Computed values

formula; case; method; remark; HOMO energy relative to the vacuum level on the atom's side [eV]; E_LUMO vs. vacuum level on the side with the atom [eV]
Ru/1H-WSe2 free-standing monolayer with two adjacent top-face Se monovacancies (one Ru atom); where it lands from above, in a periodic sheet of 79 atoms; r2SCAN+rVV10; -; -4.89; -4.13
one Zn atom on free-standing monolayer 1H-MoSe2 with one Mo vacancy; where it lands, in a periodic sheet of 80 atoms; HSE06+rVV10 on r2SCAN+rVV10 geometries; -; -5.68; -4.94
one Ni atom on free-standing monolayer h-BN with a divacancy; where it lands, in a periodic sheet of 70 atoms; HSE06+rVV10 on r2SCAN+rVV10 geometries; -; -6.26; -3.47
single Au atom on a freestanding hexagonal-phase SiO2 bilayer, pristine; where it lands, in a periodic sheet of 84 atoms; HSE06+rVV10 on r2SCAN+rVV10 geometries; -; -5.95; -4.18
single Na atom adsorbed on a free-standing 1H-MoS2 monolayer containing one substitutional Re at one Mo site; where it lands, in a periodic sheet of 81 atoms; HSE06+rVV10 on r2SCAN+rVV10 geometries; -; -4.21; -3.47
single Bi atom on suspended single-layer 1H-WSe2 with one V_Se in the top face; where it lands from above, in a periodic sheet of 80 atoms; r2SCAN+rVV10; -; -5.19; -4.92
one Hf atom on free-standing monolayer h-BN with a 21.8° tilt boundary of pentagons and heptagons, with B-B bonds; where it lands from above, in a periodic sheet of 96 atoms; HSE06+rVV10 on r2SCAN+rVV10 geometries; the cell has a second, opposite boundary; -4.00; -2.65
lone V atom on a substrate-free pristine 1H-WS2 single layer; where it lands, in a periodic sheet of 81 atoms; HSE06+rVV10 on r2SCAN+rVV10 geometries; -; -4.49; -3.48
lone Ag atom on a substrate-free pristine 1H-WSe2 single layer; where it lands, in a periodic sheet of 81 atoms; r2SCAN+rVV10; -; -4.30; -3.77
single V atom on freestanding 1T-PtSe2 monolayer with one Se vacancy in the top Se layer; where it lands from above, in a periodic sheet of 47 atoms; HSE06+rVV10 on r2SCAN+rVV10 geometries; -; -5.84; -4.06
one Re atom on free-standing pristine monolayer h-BN; where it lands, in a periodic sheet of 72 atoms; HSE06+rVV10 on r2SCAN+rVV10 geometries; -; -4.79; -2.16
one Sn atom on free-standing monolayer h-BN with a single B vacancy whose 3 rim atoms are replaced by O; where it lands, in a periodic sheet of 71 atoms; r2SCAN+rVV10; -; -3.83; -2.47
Mo single atom on pristine InSe monolayer, free-standing; where it lands, in a periodic sheet of 64 atoms; HSE06+rVV10 on r2SCAN+rVV10 geometries; -; -4.27; -3.91
single Cu atom on free-standing monolayer 1H-WSe2 with one Se of the top layer substituted by O; where it lands from above, in a periodic sheet of 81 atoms; HSE06+rVV10 on r2SCAN+rVV10 geometries; -; -4.11; -3.60
Rh adatom on free-standing 1H-MoSe2 monolayer with a Mo monovacancy; where it lands, in a periodic sheet of 80 atoms; HSE06+rVV10 on r2SCAN+rVV10 geometries; -; -5.34; -4.40
free-standing defect-free H-phase MoS2 monolayer with one Al adatom, at 4% biaxial tensile strain; where it lands, in a periodic sheet of 81 atoms; HSE06+rVV10 on r2SCAN+rVV10 geometries; the spin state depends on the k-mesh; -5.11; -4.77
one Fe atom on free-standing monolayer 1H-WS2 with one S vacancy in the upper face; where it lands from above, in a periodic sheet of 80 atoms; HSE06+rVV10 on r2SCAN+rVV10 geometries; -; -5.81; -4.01
one Ni atom on free-standing pristine monolayer 1H-MoS2; where it lands, in a periodic sheet of 81 atoms; r2SCAN+rVV10; -; -5.76; -4.23
one Ag atom on free-standing monolayer 1H-WS2 with one S vacancy in the upper face; where it lands from above, in a periodic sheet of 80 atoms; r2SCAN+rVV10; -; -4.66; -4.26
one Sb atom on free-standing monolayer h-BN with a four-atom hole (one N and its three neighbours); where it lands, in a periodic sheet of 68 atoms; r2SCAN+rVV10; -; -5.80; -4.90
single Ru atom on freestanding 1T-PtS2 monolayer with one S vacancy in the top S layer; where it lands from above, in a periodic sheet of 47 atoms; r2SCAN+rVV10; -; -5.75; -4.66
single W atom on free-standing monolayer 1H-WSe2 with one Se of the top layer substituted by O; where it lands from above, in a periodic sheet of 81 atoms; r2SCAN+rVV10; -; -4.84; -3.84
one Mn adatom on free-standing monolayer h-BN with a tetravacancy (one N and its three neighbours removed) whose 6 rim atoms each hold one H; where it lands, in a periodic sheet of 74 atoms; r2SCAN+rVV10; -; -4.60; -2.87
one ruthenium atom on an unsupported 1T-SnS2 monolayer with two sulfur vacancies, one on each side, at the closest possible distance; where it lands, in a periodic sheet of 46 atoms; r2SCAN+rVV10; -; -6.12; -5.40
one Cd atom on free-standing monolayer h-BN with a four-atom hole (one B and its three neighbours); where it lands, in a periodic sheet of 68 atoms; HSE06+rVV10 on r2SCAN+rVV10 geometries; -; -5.40; -2.20
one silver atom on an unsupported 1T-HfSe2 monolayer with two selenium vacancies, one on each side, at the closest possible distance; where it lands, in a periodic sheet of 46 atoms; HSE06+rVV10 on r2SCAN+rVV10 geometries; the spin state depends on the k-mesh; -4.86; -4.59
Ir on free-standing 1L h-BN with a V_B under +4% biaxial strain (tensile); where it lands, in a periodic sheet of 71 atoms; r2SCAN+rVV10; -; -5.19; -2.88
single Pd atom on freestanding pristine monolayer 1T-ZrS2; where it lands, in a periodic sheet of 48 atoms; HSE06+rVV10 on r2SCAN+rVV10 geometries; -; -6.74; -4.96
one Sr atom on a free-standing 1H-MoS2 sheet with a MoS3 vacancy complex cut from the top side, three S neighbours of the missing Mo being absent; where it lands from above, in a periodic sheet of 77 atoms; HSE06+rVV10 on r2SCAN+rVV10 geometries; -; -4.89; -4.08
one Sn atom on free-standing pristine monolayer 1T-SnS2; where it lands, in a periodic sheet of 48 atoms; HSE06+rVV10 on r2SCAN+rVV10 geometries; -; -5.19; -4.49
one Na atom on free-standing pristine monolayer 1T-HfSe2; where it lands, in a periodic sheet of 48 atoms; HSE06+rVV10 on r2SCAN+rVV10 geometries; the spin state depends on the k-mesh; -4.30; -4.07
Pd single atom + V_Se(top) + V_Se(bottom), same column, in free-standing 1H-MoSe2 monolayer; where it lands, in a periodic sheet of 79 atoms; r2SCAN+rVV10; -; -5.47; -4.26